* SrPdZnGe2 (I-4m2), (100) surface, 6.4 Å film: r2SCAN+SOC work function 3.83 eV
* U2Pt2In (P4/mbm), Cd substituting for In, 25% Cd: HSE06 (remark: not the ground state) density of states within about 0.4 eV of the Fermi level 0.555 states/eV per atom, spin polarisation near the Fermi level 6.53 %, net spin moment of the cell 18.62 μB, largest spin moment on one atom 2.000 μB
* La3Rh9B2Sb (P-3m1): r²SCAN lattice constant a 5.882 Å, lattice constant c 8.784 Å
* HfZr2Ti5N4 (Pmm2), P substituting for N (next to 1 Hf and 5 Ti), 1 in 12: OFR2 (remark: doubtful: it includes the strain energy of another functional's geometry) substitution energy 2.49 eV
* ScTeI (Pmmn), sheet, 1 layer: rVV10 calculated band gap 0.78 eV
* Mo12IrNiAl2 (Pmm2): HSE06 (remark: doubtful: the average over energy may be far from the value at the Fermi level itself, and can even change the other way) density of states within about 0.4 eV of the Fermi level 0.615 states/eV per atom
* Hf4O (C2/c), Ta substituting for Hf (14-fold site), 1 in 24: r²SCAN density of states within about 0.4 eV of the Fermi level 0.536 states/eV per atom
* LuFe4Ge2, (100) surface slab, about 10 Å thick, with lead in place of the outermost germanium: r²SCAN density of states within about 0.2 eV of the Fermi level 0.850 states/eV per atom, spin polarisation near the Fermi level -21.68 %, largest spin moment on one atom 2.725 μB
* Hf2TiMoN2 (Amm2), (010)-oriented surface, 7.5 Å slab: HSE06 work function 3.72 eV
* Ag2CuAl2 (Imm2): PBEsol (remark: without LO-TO splitting) highest zone-center phonon 314 cm⁻¹
* BaLa2Se3 (P-3m1), (10-10)-oriented surface, 3.8 Å slab: AM05 density of states within about 0.2 eV of the Fermi level 0.833 states/eV per atom
* RuTlOCl4, neutral Ru vacancy (V_Ru) in a sheet, 28-atom simulation cell, with respect to the elemental phases: PBEsol (remark: doubtful: the cell isn't fully relaxed) formation energy 5.09 eV
* LaCu5 (F-43m), neutral Cu vacancy (6-fold site), 24-atom cell, La-rich: LDA (remark: doubtful: it includes the strain energy of another functional's geometry) formation energy 0.70 eV
* Al2NP (Pmc2_1), (110)-oriented surface, 6.0 Å slab: r²SCAN electron affinity 3.18 eV
* Pd3Ag4 (Immm), (100)-oriented surface, 5.6 Å slab: PET-OMat-S (machine-learned potential) surface energy 1.17 J/m²
* CaCuO2 (Cmmm), neutral Cu vacancy (V_Cu) (10-fold site), cell size N_atoms = 32: r2SCAN+D4 density of states within about 0.4 eV of the Fermi level 0.268 states/eV per atom